Computed values

SrSn3Se4 (space group Pm-3m) by hybrid DFT (HSE06) => computed energy band gap 0.00 eV
BiGaTeO6 (space group P312) by r2SCAN with the gap of HSE06, with independent particles => thin-film extinction coefficient (k) at λ = 633 nm 0.00, refractive index n of the film at 633 nm 2.15